Simulation summary

With r2SCAN meta-GGA, we obtain for trigonal Cu4SSeTe2 (P3m1) (ε_biax = +3% in the (10-10) plane) a lowest optical phonon at the zone centre (negative if imaginary) of 37.24 cm⁻¹.
With DFT (PBEsol), we obtain for tetragonal TlRb3Cl4 (I4/mmm) a bulk modulus of 18 GPa.
Calculations on orthorhombic AlAgTe2 (Pmn2_1) (ε_biax = +1.6% in the (100) plane) with HSE06 hybrid DFT yield a computed smallest direct gap of 0.713 eV, an energy relative to the unstrained cell of 3.363 meV/atom and a mean in-plane stress, positive in tension of 1.090 GPa. In experiments on unstrained AlAgTe2 (I-42d), the band gap is 2.27 eV.
Calculations on monoclinic AlZn3Ba2 (Cm) with PET-MAD-S 1.6 (machine-learned potential) yield a bulk modulus of 29 GPa.